Calculated properties

Formula, Symmetry, Method, Remark, Result
Pd5SbP, "P4/mmm, #123", r2SCAN, "metallic, and in good metals electrons carry most of the heat", ratio of bulk modulus to shear modulus 4.33; vl 4.55 km s⁻¹; shear-wave speed cs 1.91 km s⁻¹; average elastic wave velocity vm 2.16 km s⁻¹; Debye temperature 257 K; minimum lattice thermal conductivity 0.74 W/(m K)
MgCa3, "Pm-3m, #221", r2SCAN, -, plasma energy ħω_p 3.98 eV; Fermi velocity vF (rms) 4.55 ×10⁵ m/s; bulk resistivity × electron mean free path 15.3 ×10⁻¹⁶ Ω m²
Al3Rh2Y2, "C2/m, #12", r2SCAN, -, L* (CIELAB colour) 75; CIE a* 5; b* 4; CIELAB chroma C* 6
Y3LaCa4Se8, "R-3m, #166", r2SCAN+rVV10, -, L* (CIELAB colour) 35; CIE a* 17; b* -4; CIELAB chroma C* 18
MnGa2SeS3, P1, r2SCAN, -, average spin moment per Mn atom including induced moments 5 Bohr magnetons
C13H9CoN5O5, "C2/c, #15", r2SCAN+rVV10, -, volume magnetization μ0M 0.11 T
Ni4ZrB, "P6/mmm, #191", r2SCAN, -, "ε″ (interband, 0.5 eV) 96; ε″ (interband, 0.75 eV) 77; ε″ (interband, 1 eV) 54; ε″ (interband, 1.25 eV) 41; ε″ (interband, 1.5 eV) 33; ε″ (interband, 2 eV) 23"
Ru4Hf3P4, "Immm, #71", r2SCAN, -, orbital-resolved DOS at EF for Hf 5d (eV⁻¹ per Hf atom) 0.45; orbital-resolved DOS at EF for Ru 4d (eV⁻¹ per Ru atom) 0.58; orbital-resolved DOS at EF for P 3p (eV⁻¹ per P atom) 0.13
Cr2BiAgO8, "I-4, #82", r2SCAN shifted to the HSE06 gap, -, long-wavelength limit of the optical refractive index n∞ 2.61; electronic dielectric constant 6.80; RI at 589 nm 2.89; optical anisotropy Δn in the long-wavelength limit 0.151; optical birefringence at 589 nm 0.237; energy at which direct absorption first reaches 1 per micrometre 2.55 eV
ordered Ba0.5Sr0.5ZnIn, "P-3m1, #164", r2SCAN, -, "ε″ (interband, 3 eV) 11; ε″ (interband, 5 eV) 3.8"
C2H18N8O8P2, "P-1, #2", r2SCAN+rVV10, -, main component Vzz of the EFG tensor at C 2.71 ×10²¹ V/m²; asymmetry parameter η of the C EFG tensor 0.11; main component Vzz of the EFG tensor at P 2.26 ×10²¹ V/m²; asymmetry parameter η of the P EFG tensor 0.98
NiRhSn4, I4/mcm, r2SCAN, -, avg. Bader charge (Ni) -0.22 e; avg. Bader charge (Rh) -0.87 e; avg. Bader charge (Sn) 0.27 e